First-principles data

Compound  Space group  System  Functional  Remark  Result
TaWSe3Te  P3m1  -  r²SCAN+D3(BJ)  -  volume per atom 22.5 Å3/atom
Cr<sub>2</sub>MnSe<sub>4</sub>  #2  (001) in-plane biaxial strain of -1%  DFT-HSE06  -  calculated E<sub>g</sub> 1.12 eV
Bi<sub>3</sub>SbSe<sub>2</sub>Te<sub>4</sub>  #160  [1-100] axis strained uniaxially by -0.75%  PET-OMat-S+D3(BJ) (machine-learned potential)  -  lowest optical-branch frequency at the BZ center (negative for an imaginary mode) 19.29 cm^-1
Ag<sub>4</sub>Al<sub>3</sub>InSc<sub>4</sub>  #44  -  DFT-PBEsol  doubtful: it relaxed to a cell whose proportions differ from the given one's by over 8%  density of electronic states g(E) within roughly 0.4 eV on either side of the Fermi level 0.684 states/eV per atom; Voigt–Reuss–Hill shear modulus 49.89 GPa; VRH-averaged elastic modulus E 126.4 GPa; max. Γ phonon freq. (computed cell) 312.5 cm^-1; alloy formation enthalpy from the P-6m2 parent compounds ScAgIn and ScAgAl 2.634 meV per atom; Poisson's ratio (Voigt–Reuss–Hill average) 0.267